Calculated properties

1. Nd5Sb3 in P63/mcm: DFT (r2SCAN) superconducting gap Δ neglecting 4f magnetic moments 0.055 meV, superconducting penetration depth λL (4f moments omitted) 85 nm, coherence length in the absence of 4f local moments 860 nm, phonon-enhanced Sommerfeld coefficient 24 mJ/(K² mol of formula units), DOS at EF summed over both spin channels 0.88 per eV per atom, intraband plasma frequency Ωp 2.8 eV
2. AlAuSm in Pnma: DFT (r2SCAN) superconducting gap Δ neglecting 4f magnetic moments 0.15 meV, superconducting gap spread without 4f moments 23 %, superconducting penetration depth λL (4f moments omitted) 72 nm, coherence length in the absence of 4f local moments 350 nm, phonon-enhanced Sommerfeld coefficient 6.4 mJ/(K² mol of formula units), DOS at EF summed over both spin channels 0.59 per eV per atom
3. Nd3Pt2 in R-3: DFT (r2SCAN) superconducting gap Δ neglecting 4f magnetic moments 0.45 meV, superconducting gap spread without 4f moments 22 %, superconducting penetration depth λL (4f moments omitted) 120 nm, coherence length in the absence of 4f local moments 57 nm, phonon-enhanced Sommerfeld coefficient 20 mJ/(K² mol of formula units), DOS at EF summed over both spin channels 0.93 per eV per atom
4. AlTm in Pbcm: DFT (r2SCAN) superconducting gap Δ neglecting 4f magnetic moments 0.027 meV, superconducting penetration depth λL (4f moments omitted) 93 nm, coherence length in the absence of 4f local moments 1600 nm, phonon-enhanced Sommerfeld coefficient 4.1 mJ/(K² mol of formula units), DOS at EF summed over both spin channels 0.63 per eV per atom, intraband plasma frequency Ωp 2.5 eV
5. Ni2Dy5Sb in I4/mcm: DFT (r2SCAN) superconducting gap Δ neglecting 4f magnetic moments 0.28 meV, superconducting gap spread without 4f moments 52 %, superconducting penetration depth λL (4f moments omitted) 120 nm, coherence length in the absence of 4f local moments 99 nm, phonon-enhanced Sommerfeld coefficient 25 mJ/(K² mol of formula units), DOS at EF summed over both spin channels 0.76 per eV per atom
6. PtMgNd in P-62m: DFT (r2SCAN) superconducting gap Δ neglecting 4f magnetic moments 0.56 meV, superconducting gap spread without 4f moments 30 %, superconducting penetration depth λL (4f moments omitted) 75 nm, coherence length in the absence of 4f local moments 71 nm, phonon-enhanced Sommerfeld coefficient 12 mJ/(K² mol of formula units), DOS at EF summed over both spin channels 0.92 per eV per atom
7. InPr2Ge2 in P4/mbm: DFT (r2SCAN) superconducting gap Δ neglecting 4f magnetic moments 0.14 meV, superconducting gap spread without 4f moments 59 %, superconducting penetration depth λL (4f moments omitted) 71 nm, coherence length in the absence of 4f local moments 520 nm, phonon-enhanced Sommerfeld coefficient 7.3 mJ/(K² mol of formula units), DOS at EF summed over both spin channels 0.41 per eV per atom
8. ZnPdSm in P-62m: DFT (r2SCAN) superconducting gap Δ neglecting 4f magnetic moments 0.40 meV, superconducting gap spread without 4f moments 22 %, superconducting penetration depth λL (4f moments omitted) 68 nm, coherence length in the absence of 4f local moments 120 nm, phonon-enhanced Sommerfeld coefficient 8.4 mJ/(K² mol of formula units), DOS at EF summed over both spin channels 0.71 per eV per atom